Computed values

[PBEsol ΔSCF on r2SCAN+rVV10 geometries] 0.25 ML O(hcp)/Ru(0001)-(2×2), surface Ru atom (bonded to 9 Ru, and to C of the adsorbate; 1.2 Å below the adsorbate-free surface's top heavy atom) beside reacted ZnMe2 (split into CH3Zn (on Ru) and CH3 (on Ru)), at a coverage of 0.99/nm² (remark: its lab check passed, but had no case like this; other products may be lower): Ru 3d5/2 BE (vs. E_F, one-point calibration to experiment) = 279.64 eV, ΔBE(Ru 3d5/2) vs. the substrate peak = -0.35 eV